First-principles data

Task: estimate the PBEsol ΔSCF on r2SCAN+rVV10 geometries result for a surface Co atom (bonded to 12 Co; 2.0 Å below the surface's top heavy atom; one of 16 alike) of (0001) surface of cobalt with every fcc hollow occupied by one hydrogen atom (remark: its calibration, in a metal, may not carry over; about the mean of a spin-split line).
Answer: binding energy of the Co 2p3/2 photoemission line (zero at the Fermi level, calibrated using one measured line) 778.34 eV

Task: estimate the r2SCAN ΔSCF on r2SCAN+rVV10 geometries result for a surface Co atom (bonded to 7 Si, and to C of the adsorbate; 0.5 Å below the adsorbate-free surface's top heavy atom) beside intact adsorbed CH2 on clean Si-Co-Si trilayer-terminated CoSi₂(111) (coverage 0.91 per nm²) (remark: its lab check passed, but had no case like this; its calibration, in a metal, may not carry over).
Answer: binding energy of the Co 2p3/2 photoemission line (zero at the Fermi level, calibrated using one measured line) 778.37 eV

Task: estimate the r2SCAN ΔSCF on r2SCAN+rVV10 geometries result for a Co atom (bonded to 7 C, and to Al of the surface) of intact adsorbed CoCp(CO)2 on NiAl(110) (clean surface) (coverage 1.08 per nm²) (remark: its lab check passed, but had no case like this; its calibration, in a metal, may not carry over; less sure for a transition metal in a compound).
Answer: binding energy of the Co 2p3/2 photoemission line (zero at the Fermi level, calibrated using one measured line) 779.05 eV

Q: What does r2SCAN ΔSCF on r2SCAN+rVV10 geometries give for a Co atom (in C7H5CoO2; bonded to 7 C) of reacted CoCp(CO)2 (inserted into a surface Si-Si bond) on F-covered Si(100)-p(2×1) with all dimers doubly occupied (one F per dimer Si) (coverage 0.85 per nm²) (remark: its lab check passed, but had no case like this; its calibration, in a metal, may not carry over; other products may be lower; less sure for a transition metal in a compound)?
A: The Co 2p3/2 core-electron binding energy (CEBE) from the adsorbate-free substrate's vacuum level on a scale anchored to one measured line is 785.94 eV.

Q: What does RPBE ΔSCF on r2SCAN+rVV10 geometries give for a Co atom (in C6H5CoO; bonded to 6 C, and to 3 Ru of the surface) of reacted CoCp(CO)2 (split into C6H5CoO (on Ru) and CO (on Ru)) on clean Ru(0001) (coverage 0.99 per nm²) (remark: its lab check passed, but had no case like this; its calibration, in a metal, may not carry over; other products may be lower; less sure for a transition metal in a compound)?
A: The binding energy of the Co 2p3/2 photoemission line (zero at the Fermi level, calibrated using one measured line) is 778.77 eV.

Task: estimate the RPBE ΔSCF on r2SCAN+rVV10 geometries result for a Co atom (in C6H5CoO; bonded to 6 C, and to 2 Ir of the surface) of reacted CoCp(CO)2 (split into C6H5CoO (on Ir) and CO (on Ir)) on Ir(111), with a quarter layer of O in fcc hollows (2×2) (coverage 0.98 per nm²) (remark: its lab check passed, but had no case like this; its calibration, in a metal, may not carry over; other products may be lower; less sure for a transition metal in a compound).
Answer: binding energy of the Co 2p3/2 photoemission line (zero at the Fermi level, calibrated using one measured line) 778.86 eV

Task: estimate the RPBE ΔSCF on r2SCAN+rVV10 geometries result for a Co atom (bonded to 3 C and N, and to 2 Al and Ru of the surface) of intact adsorbed Co(CO)3(NO) on RuAl(110) (clean surface) (coverage 1.00 per nm²) (remark: its lab check passed, but had no case like this; its calibration, in a metal, may not carry over; at best metastable, as a reacted form is lower; less sure for a transition metal in a compound).
Answer: binding energy of the Co 2p3/2 photoemission line (zero at the Fermi level, calibrated using one measured line) 779.03 eV

Task: estimate the RPBE ΔSCF on r2SCAN+rVV10 geometries result for a Co atom (in C6H5CoO; bonded to 6 C, and to 3 W of the surface) of the adsorbed product of the step CoCp(CO)2 → Co(C5H5)(CO)* + CO* on bare W(110) (coverage 0.88 per nm²) (remark: its lab check passed, but had no case like this; its calibration, in a metal, may not carry over; the product may have lower forms; less sure for a transition metal in a compound).
Answer: binding energy of the Co 2p3/2 photoemission line (zero at the Fermi level, calibrated using one measured line) 779.02 eV